Calculated properties

PET-OMAD-S (machine-learned potential) gives AuAg in R-3m an incompressibility of 138 GPa.